Computed values

## PdNi4, (100) film, about 7 Å thick ({211} on the underlying cubic axes), with Fe for the outermost Ni
PBEsol+DMFT results
max. long-lived d moment (PM state): 2.848 Bohr magnetons
largest instantaneous d-shell magnetic moment: 2.967 Bohr magnetons

## Sr<sub>2</sub>CuCrO<sub>3</sub>S (space group P4/nmm)
PBEsol+DMFT results
max. long-lived d moment (PM state): 2.883 Bohr magnetons
largest instantaneous d-shell magnetic moment: 3.031 Bohr magnetons

## Ti<sub>2</sub>Ir<sub>2</sub>CoCuAl<sub>2</sub> (space group P-4m2), neutral Ir vacancy (VIr) (site 2 of 2), 32-atom cell
PBEsol+DMFT results
max. long-lived d moment (PM state): 0.896 Bohr magnetons
largest instantaneous d-shell magnetic moment: 1.578 Bohr magnetons

## YRhInGa4 (space group P4/mmm)
PBEsol+DMFT results
max. long-lived d moment (PM state): 0.000 Bohr magnetons
largest instantaneous d-shell magnetic moment: 1.159 Bohr magnetons

## CsCl-type NiMn
PBEsol+DMFT results
max. long-lived d moment (PM state): 3.538 Bohr magnetons
largest instantaneous d-shell magnetic moment: 3.689 Bohr magnetons

## CaFe<sub>2</sub>BiO<sub>6</sub> (space group R3), substitutional Mn impurity at the Fe site (MnFe) (site 2 of 2), 12.5% Mn
PBEsol+DMFT results
max. long-lived d moment (PM state): 4.323 Bohr magnetons
largest instantaneous d-shell magnetic moment: 4.404 Bohr magnetons

## CrRh3 (space group P63/mmc), (0001) surface, 4.2 Å film
PBEsol+DMFT results
max. long-lived d moment (PM state): 3.665 Bohr magnetons
largest instantaneous d-shell magnetic moment: 3.897 Bohr magnetons

## Zr<sub>3</sub>Ti<sub>2</sub>Ag (space group P4/mmm)
PBEsol+DMFT results
max. long-lived d moment (PM state): 0.171 Bohr magnetons
largest instantaneous d-shell magnetic moment: 1.648 Bohr magnetons
quasiparticle mass renormalization: 1.084

## Pd<sub>4</sub>Ni<sub>4</sub>Pt (space group I4/mmm)
PBEsol+DMFT results
max. long-lived d moment (PM state): 0.528 Bohr magnetons
largest instantaneous d-shell magnetic moment: 1.056 Bohr magnetons
quasiparticle mass renormalization: 2.122

## Ni5GeAs (space group P4/mmm), neutral Ge vacancy, 28-atom cell
PBEsol+DMFT results
max. long-lived d moment (PM state): 0.063 Bohr magnetons
largest instantaneous d-shell magnetic moment: 1.002 Bohr magnetons

## Fe2Al, (0001) film, about 10 Å thick ({111} on the underlying cubic axes), with Co for the outermost Fe
PBEsol+DMFT results
max. long-lived d moment (PM state): 1.579 Bohr magnetons
largest instantaneous d-shell magnetic moment: 2.198 Bohr magnetons

## W (space group Pm-3n), Mn substituting for W (12-fold site), 1 in 32
PBEsol+DMFT results
max. long-lived d moment (PM state): 0.879 Bohr magnetons
largest instantaneous d-shell magnetic moment: 2.217 Bohr magnetons

## Ni<sub>6</sub>AgS<sub>8</sub> (space group R-3), substitutional Cl impurity at the S site (ClS) (next to 1 Ag and 3 Ni), 1 in 16
PBEsol+DMFT results
max. long-lived d moment (PM state): 0.238 Bohr magnetons
largest instantaneous d-shell magnetic moment: 1.092 Bohr magnetons

## Mn<sub>2</sub>Ga<sub>5</sub>, (100) surface slab, about 9 Å thick
PBEsol+DMFT results
max. long-lived d moment (PM state): 3.117 Bohr magnetons
largest instantaneous d-shell magnetic moment: 3.353 Bohr magnetons

## FePd2Ni6 (space group C2/m), (010) surface, 3.6 Å film
PBEsol+DMFT results
max. long-lived d moment (PM state): 2.847 Bohr magnetons
largest instantaneous d-shell magnetic moment: 2.926 Bohr magnetons

## Ni<sub>3</sub>Bi<sub>2</sub>Te<sub>2</sub>, (001) surface slab, about 12 Å thick (on the ordered crystal's own axes)
PBEsol+DMFT results
max. long-lived d moment (PM state): 0.063 Bohr magnetons
largest instantaneous d-shell magnetic moment: 0.979 Bohr magnetons
quasiparticle mass renormalization: 1.212